First-principles data

compound	symmetry	system	functional	result
Cs$_{3}$CdBr$_{5}$	#140	free carriers (electrons)	HSE06 + SOC	S at carrier concentration 1e+18 cm⁻³ and T = 600 K -482 μV/K; S at carrier concentration 1e+19 cm⁻³ and T = 600 K -288 μV/K; S at carrier concentration 1e+20 cm⁻³ and T = 600 K -117 μV/K
CuVO$_{4}$	#74	-	HSE06 + SOC	intrinsic carrier density at 900 K 6.6e+15 cm^-3
GeSiS3	P21/c	-	r2SCAN+rVV10	minimum silicon–sulfur bond distance d$_{min}$ 2.10 angstrom; minimum germanium–sulfur bond distance d$_{min}$ 2.41 angstrom
SrZnZr$_{2}$N$_{4}$	#63	-	r2SCAN	per-axis rms displacement of Sr atoms from equilibrium at 0 K 0.039 angstrom; per-axis rms displacement of Zn atoms from equilibrium at 0 K 0.037 angstrom; per-axis rms displacement of Zr atoms from equilibrium at 0 K 0.036 angstrom; per-axis rms displacement of N atoms from equilibrium at 0 K 0.055 angstrom